At the hybrid DFT (HSE06) level, P on the As site (4-fold site) in orthorhombic RhIrLaAs$_{2}$ (Cmme) (1 out of 12) (remark: doubtful: it includes the strain energy of another functional's geometry) shows an energy of substitution of -0.67 eV.
According to DFT (r2SCAN), C on the Ge site (next to 2 Ge and 2 Sn) in monoclinic Sn$_{5}$Ge$_{5}$Si$_{2}$ (Pm) (1 out of 10) has an energy of substitution of 3.30 eV.
At the PET-OMat-S (machine-learned potential) level, Ba substituting for Sr in Sr2CaPt7Si2 (C2/m) (1 in 6) shows an energy of substitution of 0.46 eV.
At the PET-MAD-S 1.6 (machine-learned potential) level, Cu on the Pd site in orthorhombic PdYMg$_{2}$ (Cmcm) (1 out of 6) shows an energy of substitution of 1.44 eV.
At the DFT (r2SCAN) level, Os substituting for Fe in FeAl3Si2 (Pbcn) (1 in 4) shows an energy of substitution of -0.91 eV.
At the DFT (r2SCAN) level, Li on the Cu site in orthorhombic CuLaCaTe$_{3}$ (Cmcm) (1 out of 6) shows an energy of substitution of -1.50 eV.
According to hybrid DFT (HSE06), Bi on the Sn site in 312 MAX phase Hf$_{3}$C$_{2}$Sn (1 out of 6) has an energy of substitution of 0.74 eV.
At the DFT (PBEsol) level, Sn on the Si site (4-fold site) in orthorhombic Ce$_{2}$Si$_{7}$ (Cmmm) (1 out of 28) shows an energy of substitution of 0.85 eV.